Calculated properties

According to GGA-PBEsol, the (110) surface of MnCo3 in P4/mmm (5.9 Å film) has a density of states N(E) averaged over approximately EF ± 0.2 eV of 1.167 states/eV per atom, a spin polarization near EF of -43.58 % and a maximum site-projected spin moment of 3.373 Bohr magnetons.